DFT results

Within TM, a (0 1 0) slab of orthorhombic TiW2NbO8 (Imm2) (10.3 Å film) (remark: doubtful: it includes the strain energy of another functional's geometry) is found to have a surface energy of 1.32 J/m2.
Within r2SCAN, a (1 0 0) slab of tetragonal GdTe2 (P4/nmm) (6.6 Å film) is found to have a spin polarisation near the Fermi level of -5.56 % and a largest spin moment on one atom of 6.808 μB.
Ca2Mg3La (P4/mmm) was studied in r2SCAN+SOC, where its formation energy equals -0.09 eV/atom.
A sheet of rhombohedral BaBi2O4 (R-3m) (2 layers) was studied in rVV10, where its hole mass (harmonic mean over directions) equals 0.743 m_e.
Within HSE06, a (11-20) slab of trigonal MnCu3Al6 (P3m1) (4.1 Å film) is found to have a spin polarisation near the Fermi level of -11.05 % and a largest spin moment on one atom of 4.239 μB.
P incorporated on the O sublattice (PO) in orthorhombic KO2Cl (Cmcm) (6.25% P) was studied in r2SCANh (remark: doubtful), where its computed widest gap near the Fermi level equals 2.031 eV.
Within HSE06, a neutral missing Ge atom (Va_Ge) in cubic V6GeSb (Pm-3) (32-atom cell) is found to have a density of states within about 0.4 eV of the Fermi level of 0.686 states/eV per atom.
A neutral missing Pd atom (VPd) (site 2 of 2) in tetragonal Pt5Pd3 (P4/mmm) (32-atom cell, Pt-rich) was studied in PBEsol, where its formation energy equals 1.20 eV.
Cl incorporated on the S sublattice (ClS) (site 1 of 2) in rhombohedral HgZn5S4Te2 (R3) (1 in 8) was studied in r2SCAN, where its computed widest gap near the Fermi level equals 0.626 eV and its computed gap between filled and empty levels equals 0.000 eV.
Within r2SCAN, a neutral missing Zn atom (VZn) in tetragonal Mg5ZnGa4 (P4/mmm) (40-atom cell) is found to have a mean outward shift of the defect site's first shell of neighbours of -0.095 Å and a largest shift of a host atom of 0.128 Å.
A neutral Sb vacancy in SrPtSb (P-6m2) (24-atom cell, from the pure elements) was studied in LDA (remark: doubtful: it includes the strain energy of another functional's geometry), where its formation energy equals 3.37 eV.
In6SnP4As2Sb (C2) (far pair) was studied in CHGNet 0.3.0 (machine-learned potential) (remark: doubtful: the cell, or its vacuum, may be too small for this result), where its interaction energy of the pair (negative for attraction) equals -0.028 eV.
A (11-20) slab of rhombohedral AgSn2Sb (R-3m) (8.4 Å film) was studied in LDA (remark: doubtful), where its density of states within about 0.2 eV of the Fermi level equals 0.474 states/eV per atom.
Within r2SCAN, a (0 0 1) slab of tetragonal TiTa (P4/nmm) (6.4 Å film) is found to have a work function of 3.26 eV.
A (11-20) slab of trigonal AuPd2InSn2 (P-3m1) (9.1 Å film) was studied in r2SCAN, where its surface energy equals 0.69 J/m2.
A neutral missing Ga atom (VGa) in orthorhombic In2GaP3 (Pmm2) (24-atom cell, from the pure elements) was studied in WC (remark: doubtful: it includes the strain energy of another functional's geometry), where its formation energy equals 3.98 eV.
CaHg2 (P6/mmm) was studied in BLYP, where its density of states within about 0.2 eV of the Fermi level equals 0.499 states/eV per atom and its mean Fermi velocity equals 6.100 10⁵ m/s.
Within r2SCAN, Br incorporated on the F sublattice (BrF) (site 1 of 3) in monoclinic SrMnF5 (C2/c) (1 in 20) (remark: not the ground state) is found to have a substitution energy of 2.88 eV.
Cl incorporated on the O sublattice (ClO) (site 1 of 7) in α-Na2Cr2O7 (1 in 28) was studied in LDA, where its net spin moment of the cell equals 1 μB and its largest spin moment on one atom equals 0.904 μB.
A (101) film of BaMgAu (about 12 Å thick (on the ordered crystal's own axes), with Ge for the outermost Au) was studied in PBEsol, where its work function equals 3.49 eV.
The (010) surface of SrNiF4 (Cmc21) (21.5 Å film) was studied in r2SCAN (remark: not the ground state), where its electron affinity equals 3.54 eV.
monoclinic Mg2Ge2SbAs2P (C2) was studied in r2SCAN, where its transverse speed of sound in a polycrystal equals 2.625 km/s and its elastic Debye temperature equals 296.5 K.
A (0 0 1) slab of orthorhombic ScSi (Pnma) (7.9 Å film) was studied in HSE06, where its density of states within about 0.2 eV of the Fermi level equals 0.398 states/eV per atom.
A (10-10) slab of hexagonal Y3PdAl3Si2 (P-62m) (5.9 Å film) was studied in mBEEF, where its density of states within about 0.2 eV of the Fermi level equals 0.338 states/eV per atom.
Within SevenNet-0+D3(BJ) (machine-learned potential), monoclinic Ga2AlInSe6 (Cm) is found to have a volume of 24.1 Å³/atom.
Within HSE06, a neutral Bi-on-As antisite (BiAs) in trigonal Y3As2Bi (P-3m1) (24-atom cell, from the pure elements) (remark: doubtful: it includes the strain energy of another functional's geometry) is found to have a formation energy of 1.60 eV.
Sn incorporated on the Pd sublattice (SnPd) in orthorhombic ZrPdSi (Pnma) (1 in 8) was studied in LDA (remark: doubtful: it includes the strain energy of another functional's geometry), where its substitution energy equals 2.56 eV.
A neutral Cd-on-Zn antisite (site 1 of 2) in CdZn5O6 (P31m) (36-atom cell, from the pure elements) was studied in HSE06 (remark: doubtful: it includes the strain energy of another functional's geometry), where its formation energy equals 1.57 eV.
Within PET-OMat-S (machine-learned potential), a (10-10) slab of hexagonal NiIn6Bi2 (P-62m) (6.9 Å film) is found to have a surface energy of 0.29 J/m2.
The (10-10) surface of AgCrTe2 (R-3m) (5.7 Å film) was studied in PBEsol, where its net magnetic moment equals 0.82 μB/atom.
Within HSE06, neutral Xe in an interstitial position (Xe_i) in monoclinic CaFeSbO5 (C2/c) (32-atom cell) is found to have a computed widest gap near the Fermi level of 3.633 eV, a computed gap between filled and empty levels of 3.633 eV, a net spin moment of the cell of 0.000 μB and a largest spin moment on one atom of 4.022 μB.
Within PBEsol, a neutral missing Ni atom (VNi) in trigonal Ni2Cu7 (P-31m) (27-atom cell) is found to have a density of states within about 0.4 eV of the Fermi level of 0.553 states/eV per atom.